Formula; Symmetry; System; Functional; Remark; Result
amorphous In-Ga-Zn oxide (In:Ga:Zn = 2:1:2); -; "In atom (neighbours O at 2.03, 2.05, 2.12, 2.23 and 2.43 Å; nearest metal Zn at 3.15 Å; 2.76 Å from the defect) at interstitial H (charge +1; as a hydroxyl; nearest metals Zn at 2.4 Å, Zn at 2.5 Å, In at 2.8 Å, Ga at 3.0 Å and In at 3.1 Å)"; r2SCAN ΔSCF; "not checked against measurements; a learned potential made the glass; without the cell's charged background, about 0.2 eV higher per unit of positive charge"; ΔBE(In 3d) relative to the In mean in the defect-free film 0.43 eV
amorphous In-Ga-Zn oxide (In:Ga:Zn = 3:2:1); -; "In atom (neighbours O at 2.06, 2.17, 2.22, 2.24 and 2.40 Å; H at 1.80 Å; nearest metal Ga at 3.20 Å; 1.8 Å from the defect) at an O vacancy holding one H (charge +1; as H on metal; the missing O was bonded to 2 In and 2 Ga; nearest metals In at 2.0 Å, Ga at 2.3 Å, In at 2.3 Å, Ga at 2.4 Å and In at 2.9 Å)"; r2SCAN ΔSCF; "not checked against measurements; a learned potential made the glass; without the cell's charged background, about 0.2 eV higher per unit of positive charge"; ΔBE(In 3d) relative to the In mean in the defect-free film 0.00 eV
amorphous HfO₂/amorphous InGaZn₄O₇ heterostructure; -; "In atom (bonded to 6 O at 2.11 to 2.32 Å; 7.1 Å into the amorphous InGaZn4O7 from the interface) in a stack"; r2SCAN ΔSCF on HSE06 geometries; "atoms' shifts narrowly missed their lab check; one small model of the interface"; In 3d core-level shift with respect to the mean binding energy in the a-InGaZn₄O₇ interior -0.12 eV
a-InGaZnO₄ (cooling rate 3 K/ps); -; "In atom (neighbours O at 2.01, 2.02, 2.13, 2.30 and 2.46 Å; nearest metal Zn at 3.18 Å; 3.83 Å from the defect) at interstitial H (charge +1; as a hydroxyl; nearest metals Ga at 2.3 Å, Ga at 2.7 Å, In at 2.8 Å, Zn at 2.9 Å and In at 3.0 Å)"; LAK ΔSCF on r2SCAN geometries; "not checked against measurements; a learned potential made the glass; includes a lasting rearrangement of the glass; without the cell's charged background, about 0.2 eV higher per unit of positive charge"; ΔBE(In 3d) relative to the In mean in the defect-free film 0.01 eV
amorphous In-Ga-Zn-O (In:Ga:Zn = 10:1:1); -; "In atom (neighbours O at 2.13, 2.16, 2.23, 2.23 and 2.51 Å; H at 1.85 Å; nearest metal In at 3.27 Å; 1.85 Å from the defect) at an O vacancy holding one H (charge -1; as H on metal; the missing O was bonded to 3 In; nearest metals In at 2.1 Å, In at 2.1 Å, In at 3.1 Å, In at 3.6 Å and Ga at 3.7 Å)"; HSE06 ΔSCF on r2SCAN geometries; "not checked against measurements; a learned potential made the glass; it may ionize in a larger cell; metals trap two of the electrons, and in HSE06 such forms are almost never as stable as charge +1; includes a lasting rearrangement of the glass; without the cell's charged background, about 0.2 eV higher per unit of positive charge"; ΔBE(In 3d) relative to the In mean in the defect-free film -0.03 eV
amorphous In-Ga-Zn-O (In:Ga:Zn = 4:1:1); -; "In atom (neighbours O at 2.11, 2.17, 2.25, 2.25 and 2.38 Å; H at 1.87 Å; nearest metal In at 3.23 Å; 1.8 Å from the defect) at an O vacancy holding one H (charge -1; as H on metal; the missing O was bonded to 4 In; nearest metals In at 1.8 Å, In at 2.0 Å, In at 2.6 Å, In at 2.8 Å and In at 3.4 Å)"; r2SCAN ΔSCF; "not checked against measurements; a learned potential made the glass; it may ionize in a larger cell; metals trap two of the electrons, and in HSE06 such forms are almost never as stable as charge +1; without the cell's charged background, about 0.2 eV higher per unit of positive charge"; ΔBE(In 3d) relative to the In mean in the defect-free film 0.17 eV
amorphous In-Ga-Zn-O (In:Ga:Zn = 2:1:1); -; "In atom (with a share of the trapped electrons; neighbours O at 2.10, 2.14 and 2.26 Å; nearest metal Zn at 2.76 Å; 4.51 Å from the defect) at an O vacancy holding one H (charge -1; as H on metal; the missing O was bonded to 2 Ga and 1 Zn; nearest metals Ga at 1.7 Å, Ga at 1.9 Å, Zn at 2.4 Å, Ga at 2.6 Å and Ga at 3.7 Å)"; r2SCAN ΔSCF; "not checked against measurements; a learned potential made the glass; the structure isn't a minimum in HSE06; metals trap two of the electrons, and in HSE06 such forms are almost never as stable as charge +1; without the cell's charged background, about 0.2 eV higher per unit of positive charge"; ΔBE(In 3d) relative to the In mean in the defect-free film -0.15 eV
amorphous Al2O3 on amorphous In3GaZn2O8; -; "In atom (bonded to 5 O at 2.05 to 2.20 Å; 3.5 Å from the defect's centre; 6.6 Å into the amorphous In3GaZn2O8 from the interface) at an O vacancy with added 2 H (charge +4; 5.7 Å into the amorphous In3GaZn2O8 from the interface) in a stack"; r2SCAN ΔSCF on HSE06 geometries; "atoms' shifts narrowly missed their lab check; one small model of the interface; includes a wider rearrangement of the stack; the passivant doesn't stay bonded at the defect; the defect has rebonded away from its first site"; In 3d core-level shift (CLS) referenced to the same atom in the defect-free cell 1.56 eV
amorphous In-Zn oxide (In:Zn = 1:2); -; "In atom (with a share of the trapped electrons; neighbours O at 2.09, 2.10, 2.17, 2.21 and 2.63 Å; nearest metal In at 2.96 Å; 2.31 Å from the defect) at an O vacancy holding one H (charge -1; as H on metal; the missing O was bonded to 4 In; nearest metals In at 1.9 Å, In at 2.2 Å, In at 2.3 Å, In at 2.7 Å and Zn at 2.9 Å)"; r2SCAN ΔSCF; "not checked against measurements; a learned potential made the glass; it may ionize in a larger cell; metals trap two of the electrons, and in HSE06 such forms are almost never as stable as charge +1; without the cell's charged background, about 0.2 eV higher per unit of positive charge"; ΔBE(In 3d) relative to the In mean in the defect-free film -0.46 eV
amorphous HfO₂/amorphous InGaZnO₄ heterostructure; -; "In atom (bonded to 5 O at 2.04 to 2.26 Å; 1.4 Å into the amorphous InGaZnO4 from the interface) in a stack"; PBEsol ΔSCF on HSE06 geometries; "atoms' shifts narrowly missed their lab check; one small model of the interface"; "In 3d core-level shift with respect to the mean binding energy in the a-InGaZnO₄ interior -0.20 eV; ΔE_B(In 3d, initial state) relative to the amorphous InGaZnO₄ interior mean -0.26 eV; electronic relaxation contribution to the In 3d BE shift from the average over interior indium atoms of the amorphous InGaZnO₄ 0.06 eV"
amorphous In-Ga-Zn-O (In:Ga:Zn = 3:1:2); -; "In atom (with a share of the trapped electrons; neighbours O at 2.15, 2.16, 2.23, 2.27 and 2.30 Å; nearest metal In at 2.96 Å; 4.3 Å from the defect) at interstitial H (charge -1; as a hydroxyl; nearest metals In at 2.7 Å, In at 2.8 Å, In at 2.8 Å, Ga at 2.9 Å and Zn at 3.3 Å)"; HSE06 ΔSCF on r2SCAN geometries; "not checked against measurements; a learned potential made the glass; it may ionize in a larger cell; metals trap two of the electrons, and in HSE06 such forms are almost never as stable as charge +1; without the cell's charged background, about 0.2 eV higher per unit of positive charge"; ΔBE(In 3d) relative to the In mean in the defect-free film -1.01 eV
amorphous In-Ga-O with In:Ga = 1:1; -; "In atom (neighbours O at 2.06, 2.07, 2.10, 2.10 and 2.42 Å; nearest metal Ga at 3.02 Å; 3.28 Å from the defect) at interstitial H (charge +1; as a hydroxyl; nearest metals In at 2.7 Å, In at 2.7 Å, In at 2.7 Å, Ga at 3.0 Å and In at 3.3 Å)"; r2SCAN ΔSCF; "not checked against measurements; a learned potential made the glass; without the cell's charged background, about 0.2 eV higher per unit of positive charge"; ΔBE(In 3d) relative to the In mean in the defect-free film 0.20 eV
amorphous In-Ga-Zn oxide (In:Ga:Zn = 5:1:6); -; "In atom (with a share of the trapped electrons; neighbours O at 2.08, 2.24 and 2.26 Å; nearest metal In at 2.93 Å; 1.35 Å from the defect) at an O vacancy (charge 0; the missing O was bonded to 3 In; nearest metals In at 1.3 Å, In at 2.2 Å, In at 3.0 Å, Zn at 3.3 Å and In at 3.3 Å)"; HSE06 ΔSCF on r2SCAN geometries; "not checked against measurements; a learned potential made the glass; includes a lasting rearrangement of the glass"; ΔBE(In 3d) relative to the In mean in the defect-free film -0.41 eV
zinc-blende indium phosphide; F-43m, #216; hydrogen–vacancy defect pair (Hᵢ–V_P), charge +2, atom: In with 3 P at 2.50 to 2.51 Å, 3.0 Å from the defect; HSE06 ΔSCF on r2SCAN geometries; "such values missed their lab check, which had only other elements; one k-point can split like atoms by about 0.3 eV"; In 3d core-level shift relative to the perfect crystal 1.12 eV
amorphous In-Ga-Zn-O (In:Ga:Zn = 5:1:3); -; "In atom (neighbours O at 2.03, 2.03, 2.09, 2.34 and 2.40 Å; nearest metal Ga at 3.03 Å; 3.08 Å from the defect) at interstitial H (charge +1; as a hydroxyl; nearest metals Zn at 2.4 Å, In at 2.7 Å, In at 2.9 Å, In at 2.9 Å and In at 2.9 Å)"; LAK ΔSCF on r2SCAN geometries; "not checked against measurements; a learned potential made the glass; includes a lasting rearrangement of the glass; without the cell's charged background, about 0.2 eV higher per unit of positive charge"; ΔBE(In 3d) relative to the In mean in the defect-free film 0.21 eV
amorphous In-Ga-Zn-O (In:Ga:Zn = 2:2:1); -; "In atom (with a share of the trapped electrons; neighbours O at 2.06, 2.14, 2.20 and 2.28 Å; nearest metal In at 2.74 Å; 3.97 Å from the defect) at interstitial H (charge -1; as a hydroxyl; nearest metals In at 2.6 Å, Ga at 2.7 Å, In at 2.8 Å, In at 2.9 Å and In at 2.9 Å)"; HSE06 ΔSCF on r2SCAN geometries; "not checked against measurements; a learned potential made the glass; the structure isn't a minimum in HSE06; metals trap two of the electrons, and in HSE06 such forms are almost never as stable as charge +1; includes a lasting rearrangement of the glass; without the cell's charged background, about 0.2 eV higher per unit of positive charge"; ΔBE(In 3d) relative to the In mean in the defect-free film -0.33 eV
amorphous In-Ga-O with In:Ga = 3:1; -; "In atom (neighbours O at 2.19, 2.21, 2.21, 2.22 and 2.23 Å; H at 1.78 Å; nearest metal In at 3.11 Å; 1.78 Å from the defect) at an O vacancy holding one H (charge -1; as H on metal; the missing O was bonded to 3 In and 1 Ga; nearest metals Ga at 1.3 Å, In at 1.7 Å, In at 2.6 Å, In at 2.6 Å and In at 3.7 Å)"; HSE06 ΔSCF on r2SCAN geometries; "not checked against measurements; a learned potential made the glass; metals trap two of the electrons, and in HSE06 such forms are almost never as stable as charge +1; without the cell's charged background, about 0.2 eV higher per unit of positive charge"; ΔBE(In 3d) relative to the In mean in the defect-free film -0.06 eV
am-In₂O₃; -; "In atom (neighbours O at 2.12, 2.15, 2.17, 2.17, 2.18 and 2.20 Å; nearest metal In at 3.15 Å; 2.85 Å from the defect) at interstitial H (charge +1; as a hydroxyl; nearest metals In at 2.5 Å, In at 2.6 Å, In at 2.7 Å, In at 2.7 Å and In at 2.7 Å)"; LAK ΔSCF on r2SCAN geometries; "not checked against measurements; a learned potential made the glass; without the cell's charged background, about 0.2 eV higher per unit of positive charge"; ΔBE(In 3d) relative to the In mean in the defect-free film 0.00 eV
amorphous In-Ga-Zn oxide (In:Ga:Zn = 1:1:2); -; "In atom (neighbours O at 2.14, 2.22, 2.27, 2.37 and 2.45 Å; H at 1.81 Å; nearest metal Zn at 3.09 Å; 1.81 Å from the defect) at an O vacancy holding one H (charge -1; as H on metal; the missing O was bonded to 2 In and 2 Zn; nearest metals Zn at 1.6 Å, In at 1.9 Å, Zn at 2.3 Å, In at 2.8 Å and Zn at 3.5 Å)"; r2SCAN ΔSCF; "not checked against measurements; a learned potential made the glass; metals trap two of the electrons, and in HSE06 such forms are almost never as stable as charge +1; without the cell's charged background, about 0.2 eV higher per unit of positive charge"; ΔBE(In 3d) relative to the In mean in the defect-free film 0.15 eV
amorphous In-Ga-Zn oxide (In:Ga:Zn = 1:3:2); -; "In atom (with a share of the trapped electrons; neighbours O at 2.20, 2.30 and 2.45 Å; nearest metal Ga at 3.03 Å; 2.65 Å from the defect) at interstitial H (charge -1; as a hydroxyl; nearest metals Zn at 2.4 Å, In at 2.7 Å, In at 2.8 Å, Ga at 2.8 Å and Ga at 3.0 Å)"; HSE06 ΔSCF on r2SCAN geometries; "not checked against measurements; a learned potential made the glass; it may ionize in a larger cell; metals trap two of the electrons, and in HSE06 such forms are almost never as stable as charge +1; without the cell's charged background, about 0.2 eV higher per unit of positive charge"; ΔBE(In 3d) relative to the In mean in the defect-free film -0.71 eV
amorphous In-Ga-Zn oxide (In:Ga:Zn = 1:1:4); -; "In atom (neighbours O at 2.12, 2.13, 2.15, 2.22 and 2.46 Å; nearest metal Zn at 2.98 Å), defect-free, quenched sample 1"; r2SCAN ΔSCF; "not checked against measurements; a learned potential made the glass"; ΔBE(In 3d) relative to the In mean in the defect-free film 0.35 eV
amorphous In-Ga-Zn-O (In:Ga:Zn = 4:2:3); -; "In atom (with a share of the trapped electrons; neighbours O at 2.12, 2.15, 2.19, 2.36 and 2.42 Å; nearest metal Zn at 2.78 Å; 4.71 Å from the defect) at interstitial H (charge -1; as a hydroxyl; nearest metals Ga at 2.3 Å, Zn at 2.5 Å, Zn at 2.5 Å, Zn at 2.5 Å and Ga at 2.6 Å)"; HSE06 ΔSCF on r2SCAN geometries; "not checked against measurements; a learned potential made the glass; it may ionize in a larger cell; metals trap two of the electrons, and in HSE06 such forms are almost never as stable as charge +1; without the cell's charged background, about 0.2 eV higher per unit of positive charge"; ΔBE(In 3d) relative to the In mean in the defect-free film -1.03 eV
amorphous In-Ga-Zn-O (In:Ga:Zn = 3:1:1); -; "In atom (neighbours O at 2.18, 2.19, 2.21, 2.23 and 2.34 Å; H at 1.86 Å; nearest metal Zn at 3.02 Å; 1.86 Å from the defect) at interstitial H (charge -1; as H on metal; nearest metals In at 1.9 Å, In at 2.1 Å, In at 2.9 Å, In at 3.2 Å and In at 3.7 Å)"; LAK ΔSCF on r2SCAN geometries; "not checked against measurements; a learned potential made the glass; usually not the lowest form at this charge; includes a lasting rearrangement of the glass; without the cell's charged background, about 0.2 eV higher per unit of positive charge"; ΔBE(In 3d) relative to the In mean in the defect-free film -0.04 eV
amorphous In-Zn-O with In:Zn = 2:1; -; "In atom (neighbours O at 2.04, 2.11, 2.21 and 2.36 Å; H at 1.82 Å; nearest metal Zn at 3.10 Å; 1.82 Å from the defect) at interstitial H (charge -1; as H on metal; nearest metals In at 1.8 Å, In at 2.1 Å, In at 2.7 Å, Zn at 3.1 Å and Zn at 3.4 Å)"; HSE06 ΔSCF on r2SCAN geometries; "not checked against measurements; a learned potential made the glass; usually not the lowest form at this charge; without the cell's charged background, about 0.2 eV higher per unit of positive charge"; ΔBE(In 3d) relative to the In mean in the defect-free film 0.28 eV